Simulation summary

We ran r²SCAN+rVV10 on Ag2KP (I4/mmm, No. 139) and found that its static dielectric constant κ is 12.6.
We ran r²SCAN+rVV10 on AsHgS4Sb (P1, No. 1) and found that its net magnetic moment μ is 0.00 Bohr magnetons per atom.
We ran HSE06 hybrid DFT on Li5Nb5O24W3 (R3, No. 146) and found that its calculated smallest valence-to-conduction band separation at the same k-point is 4.55 eV and its calculated band-gap energy (incl. SOC) is 4.41 eV.
We ran r2SCAN meta-GGA on B2 RuSc (Pm-3m, No. 221) and found that its net magnetic moment μ is 0.00 Bohr magnetons per atom.